Simulation summary

With hybrid DFT (HSE06), we obtain for Tm3Au3Sb4 (thulium gold antimonide) (I-43d) (remark: 4f levels left out) a calculated band gap of 0.98 eV.
Calculations on Pb3O2Se (Cmcm) with DFT (r2SCAN) yield a ΔH_f of -1.00 eV/atom.
Calculations on Ba3Nb4O12 (barium niobium oxide) (Im-3m) with DFT (r2SCAN) yield an electrical resistivity of a square nanowire 8 nm wide at 300 K (r2SCAN, with any SOC correction) of 35.6 μΩ cm, a r2SCAN Drude scattering time τ of electrons at 300 K, including any SOC correction of 19.9 fs, a phonon-limited resistivity at 77 K from the Ziman formula (r2SCAN, including any spin-orbit correction) of 0.90 μΩ cm, a plasma frequency ω_p (r²SCAN, with any spin-orbit correction) of 3.60 eV, a phonon-limited temperature coefficient of resistivity α (300 K) of 0.494 % per K and a ρ_max/ρ_min over directions (r2SCAN, SOC-corrected where applicable) of 1.00.
Calculations on Fe6Ga2C (P4/mmm) with DFT (r2SCAN) yield a ΔH_f of -0.01 eV/atom.
With PBEsol, for the best-conducting or the mean polarisation, we obtain for Ta2Cr2C3 (R-3m) (wavelength: 555, thickness: 200) (remark: above a zero of ε1 at 0.84 eV that is too damped to count) an energy of the lowest-lying plasmon mode for the most conducting or the mean polarization of 11.83 eV.
With HSEsol, we obtain for Na3AlAs2 (sodium aluminum arsenide) (Ibam) an ε_s of 16.0.
With DFT (r2SCAN), we obtain for CeBN (Cmcm) a mass per unit volume of 7.20 g/cm^3, an E_compound − E_competing phases of -7 meV atom⁻¹, an energy of cohesion of 6.33 eV/atom and a density of states at the Fermi energy of 0.64 per eV per atom.
Calculations on Li2Tl2GeTe4 (Fmm2) with HSEsol yield a calculated direct gap E_g^dir of 0.89 eV and a mass per unit volume of 6.56 g/cm^3.